compound, space group, method, remark, result
rhombohedral BaAlGaB2O7, R3, LDA, doubtful: it includes the strain energy of another functional's geometry, ΔH_mix relative to BaGa2B2O7 (R32) and BaAl2B2O7 (R32) -2.778 meV atom⁻¹
CrIr3, Pm-3m, LDA, "doubtful: the average over energy may be far from the value at the Fermi level itself, and can even change the other way", density of states within about 0.4 eV of the Fermi energy 0.798 states/eV per atom; spin polarisation of the electronic states near the Fermi level 32.01 %